{"compound": "rhombohedral SrAgIn2", "space_group": "R3m, No. 160", "method": "hybrid DFT (HSE06)", "lowest ω_opt(Γ) (< 0 if imaginary) [cm⁻¹]": 53.22}
{"compound": "orthorhombic BaSr3Co2Pd2N2", "space_group": "Fmmm, No. 69", "system": "-0.5% (010) biaxial strain", "method": "r2SCAN+SOC", "atomic volume [Å³/atom]": 21}
{"compound": "tetragonal La2ScAu", "space_group": "P4mm, No. 99", "method": "SCAN", "remark": "doubtful: it relaxed to a cell whose proportions differ from the given one's by over 8%", "density of states within about 0.2 eV of the Fermi energy [states/eV per atom]": 1.250, "Fermi velocity averaged over the Fermi surface [10⁵ m/s]": 2.864}
{"compound": "orthorhombic TaMoCo2", "space_group": "Pmmm, No. 47", "method": "DFT (PBEsol)", "longitudinal sound speed in the polycrystalline material [km s⁻¹]": 5.471, "polycrystalline shear wave velocity [km s⁻¹]": 2.612, "Debye temperature from elastic wave velocities [K]": 371.4}
{"compound": "tetragonal RbLi2BN2", "space_group": "I4/mmm, No. 139", "method": "optB88-vdW", "computed lowest direct bandgap [eV]": 3.843}
{"compound": "monoclinic Bi2Sb2SSeTe4", "space_group": "Cm, No. 8", "method": "r2SCAN+D3(BJ)", "E_f [eV atom⁻¹]": -0.2}
{"compound": "rhombohedral Ni4Cu3", "space_group": "R3, No. 146", "method": "PBEsol+DMFT", "computed band gap E_g [eV]": 0.0}
{"compound": "orthorhombic Zr2TiN", "space_group": "Immm, No. 71", "method": "mBEEF", "density of states within about 0.2 eV of the Fermi energy [states/eV per atom]": 0.672, "Fermi velocity averaged over the Fermi surface [10⁵ m/s]": 3.135}
{"compound": "triclinic SnTiSiGeO7", "space_group": "P1, No. 1", "system": "at the lattice parameters of SnHfSiGeO7", "method": "hybrid DFT (HSE06)", "lowest ω_opt(Γ) (< 0 if imaginary) [cm⁻¹]": 72.47}
{"compound": "NbCo2", "space_group": "Fd-3m", "method": "PBEsol+SOC", "density of states within about 0.4 eV of the Fermi energy [states/eV per atom]": 1.524}
{"compound": "zinc-blende aluminum arsenide", "experiment": "electronic permittivity = 8.16 (300 K), refractive index = 3.2 (zincblende, 298 K)", "method": "DFT (PBEsol)", "mean electronic dielectric constant ε_∞": 9.547, "orientationally averaged refractive index in the long-wavelength limit": 3.090, "birefringence Δn (n_e − n_o)": 0.000}
{"compound": "rhombohedral zinc hexafluorozirconate", "space_group": "R-3, No. 148", "system": "+1.6% [0001] uniaxial strain", "method": "DFT (PBEsol)", "remark": "without LO-TO splitting", "top zone-centre optical mode [cm⁻¹]": 650}